Computed values

reaction Ti(N(CH3)2)2Cl2* + H* → Ti(N(CH3)2)Cl2* + HN(CH3)2* on Si/Ti-terminated Ti5Si3(0001) by rev-vdW-DF2 (remark: the program warned about an electronic state; the barrier may be far too high, as the path may not begin at the reactant's lowest pose) => Ti-N distance in the transition state (breaking bond) 3.65 Å, N-H distance in the transition state (forming bond) 1.31 Å, magnitude of the transition state's imaginary frequency (rigid slab) 1146 cm-1, net Bader charge on the adsorbate in the transition state -0.78 e, zero-point correction to the forward barrier -0.11 eV
wurtzite-structure CdS (P6₃mc) with an Ga concentration of 1.2×10²¹ cm⁻³, i.e. 6.25% of the Cd replaced, periodically arranged neutral impurities, cell dimensions from r2SCAN+rVV10 for the undoped crystal, no spin-orbit interaction by TASK on r2SCAN geometries (remark: not checked against measurements; the Fermi level is uncertain) => Fermi level above the conduction band edge 1.131 eV
an extra Fe atom in amorphous HfO2, mean over cells' lowest sites by PBEsol on r2SCAN geometries (remark: not checked against measurements; a learned potential made the glass; this method may prefer other sites) => transition level above valence band (+3/+2) 1.34 eV, transition level above valence band (+2/+1) 2.39 eV
LaAlO3 in the amorphous state, reaction La-O + H2 → La-H + H-O of one molecule with one La-O bond, at one 2.22 Å bond picked for a low product, with the attacked La bonded to 6 O, and the leaving O to 3 La at angles of 118° and 127° to the bond, with the molecule beside it, before it reacts by r2SCAN+rVV10 (remark: a learned potential made the glass) => Bader charge of the attacked La 2.16 e, Bader charge of the leaving O -1.33 e, Bader charge of the molecule's attacking H -0.07 e, Bader charge of the transferred H 0.05 e
gaseous W(CO)5, name: pentacarbonyltungsten by binary-encounter-Bethe (BEB) theory on G0W0 levels//ωB97X-D3(BJ) (remark: not checked against measurements) => peak total electron-impact ionization cross section 21.2 Å², electron energy at the peak of the ionization cross section 84 eV
clean β-Ga2O3(010) slab, C atom (in CHO2; bonded to H and 2 O) of reacted HCOOH (split into CHO2 (on Ga) and H (on O)), surface concentration Γ = 0.73 nm⁻² by r2SCAN ΔSCF on r2SCAN+rVV10 geometries (remark: not checked against measurements; the surface is metastable, as it has a lower form; other products may be lower; less sure, as electrons probably drifted into a level that the hole pulls down) => core-level C 1s binding-energy shift (relative to C bonded to H and 2 O in gaseous HCOOH) -0.67 eV, final-state (screening) part of the C 1s shift (relative to C bonded to H and 2 O in gaseous HCOOH) -2.26 eV
aqueous reaction in which HF breaks the Ge-Ge bond of the Ge model cluster Ge(OH)2F-GeH3, with 3 extra explicit water molecules and 1 M etchant, via an associative route by r2SCAN-D4/SMD//B3LYP-D4 (remark: this method missed its lab check) => Gibbs energy of the reactant complex relative to the separated reactants (25 °C) 16.4 kJ/mol, Gibbs energy of the first transition state relative to the separated reactants (Ge-F forms and 2 H transfers, 25 °C) 42.2 kJ/mol, Gibbs energy of the first intermediate relative to the separated reactants (adduct, 25 °C) 14.2 kJ/mol, Gibbs energy of the second transition state relative to the separated reactants (Ge-Ge breaks and H transfer, 25 °C) 162.8 kJ/mol, Gibbs energy of the second intermediate relative to the separated reactants (with the bond broken and a new group on the center, 25 °C) 152.1 kJ/mol, Gibbs energy of the product complex relative to the separated reactants (25 °C) 12.6 kJ/mol
HfZrO4 [Pc, #7], gold at the hafnium position, total magnetic moment 0 μB for q = +1 and 1 μB for q = 0 by HISS (remark: such values missed their lab check) => emission width at 0 K (electron capture at charge +1) 0.60 eV